formula & symmetry & system & theory & result \\
\hline
sinoite (disilicon dinitride oxide) & - & Si-site Ag & DFT-r2SCAN & Bader charge of the Ag atom (defect charge +1) 1.10 e; Bader charge of the Ag atom (defect charge 0) 1.07 e; Bader charge of the Ag atom (defect charge -1) 1.01 e; Bader charge of the Ag atom (defect charge -2) 0.83 e; Bader charge of the Ag atom (defect charge -3) 0.52 e \\
2H-tungsten diselenide & - & W-site Ag & r²SCAN+rVV10 & Bader charge of the Ag atom (defect charge +1) 0.32 e; Bader charge of the Ag atom (defect charge 0) 0.31 e; Bader charge of the Ag atom (defect charge -1) 0.29 e; Bader charge of the Ag atom (defect charge -2) 0.29 e \\
zinc-blende GeSi & F-43m & Ag on Si's site & DFT-r2SCAN & Bader charge of the Ag atom (defect charge 0) -0.23 e; Bader charge of the Ag atom (defect charge -1) -0.28 e; Bader charge of the Ag atom (defect charge -2) -0.31 e \\